Simulation summary

Formula & Symmetry & System & Theory & Remark & Result \\
\hline
Hf2CuAl & Amm2 & - & DFT-PBEsol & - & density of states within about 0.2 eV of the Fermi level 1.037 states/eV per atom; mean Fermi velocity 2.670 10⁵ m/s; shear modulus (Hill average) 63.47 GPa; Young's modulus (Hill average) 163.1 GPa; Drude plasma energy (mean over directions) 3.955 eV; resistivity times mean free path, ρλ (mean over directions) 11.61 10⁻¹⁶ Ω m² \\
TiNbIn2 & P4/mmm & - & DFT (r2SCAN) & - & calculated band gap 0.00 eV \\
GaCl2I & C2/m & at 6 GPa & PET-OMat-S+D3(BJ) (machine-learned potential) & without LO-TO splitting & top optical phonon 415 cm⁻¹ \\
BaSr3Mg4 & Im-3m & - & DFT-PBEsol & - & longitudinal speed of sound in a polycrystal 3.506 km/s; transverse speed of sound in a polycrystal 1.984 km/s; elastic Debye temperature 198.6 K \\
InAl₃SbAs₃ & P3m1 & (101̄0) in-plane biaxial strain of -3% & optB88-vdW & - & volume 25.6 Å³ per atom \\
BaAu2P4 & Fddd & - & PET-MAD-S 1.6 (machine-learned potential) & without LO-TO splitting & top optical phonon 444 cm⁻¹ \\
Rh₂In₂Sn intermetallic & P3̄m1 & (0001) in-plane biaxial strain of -3% & SevenNet-l3i5 (machine-learned potential) & - & lowest optical phonon at the zone centre (negative if imaginary) 95.42 cm⁻¹ \\
ZnGePAs & R3m & pressurized to 2 GPa & hybrid DFT (HSE06) & - & density of states within about 0.2 eV of the Fermi level 0.011 states/eV per atom \\